DFT results

compound, space group, functional, ρλ product along the least favorable axis [×10⁻¹⁶ Ω m²], spin polarisation of the current [%]
Hf3Pd2Zn7, R-3m, r2SCAN, 15.2, -5